{"formula": "brannerite-type V2ZnO6", "case": "+3% (010) biaxial strain", "xc": "DFT (r2SCAN)", "remark": "doubtful", "conduction-band effective mass [m₀]": 1.75}
{"formula": "SrO2", "sg": "C2/c, #15", "xc": "vdW-DF-cx", "remark": "doubtful: the differences between the cells may be largely numerical noise or rounding", "conduction-band effective mass [m₀]": 1.19}
{"formula": "Zn5MgSe4Te2", "sg": "P31m, #157", "xc": "DFT (r2SCAN)", "conduction-band effective mass [m₀]": 0.15}
{"formula": "SnZnNa2Se4", "sg": "I-42m, #121", "xc": "DFT (PBEsol)", "remark": "doubtful", "conduction-band effective mass [m₀]": 0.18}
{"formula": "K2ZrTiO6", "sg": "Cm", "case": "+1.6% uniaxial strain along [100], other dimensions held", "xc": "DFT (r2SCAN)", "conduction-band effective mass [m₀]": 1.70}
{"formula": "C23H12F3NO6Se4", "sg": "P-1", "xc": "rVV10", "remark": "doubtful", "conduction-band effective mass [m₀]": 5.51}
{"formula": "V2NbTaPbO11", "sg": "R3m, #160", "case": "(0001)-plane biaxial strain: +2%, cell clamped out of plane", "xc": "DFT (PBEsol)", "conduction-band effective mass [m₀]": 0.92}
{"formula": "C2As2F12N2Te4", "sg": "P21/c", "case": "at 8 GPa", "xc": "DFT-LDA", "conduction-band effective mass [m₀]": 0.63}